Computed values

| Crystal | Case | Method | Remark | Isotropic hyperfine coupling constant A_iso of the 95Mo nucleus with the most spin density, charge state 0 [MHz] |
|---|---|---|---|---|
| sulfur vacancy with an added chlorine atom near the interface of amorphous SiO2 deposited on monolayer MoS2 | 1.5 Å into the monolayer MoS2 from interface 1 | HSE06+D3(BJ) | one site in one model; this method missed its lab check | 73.5 |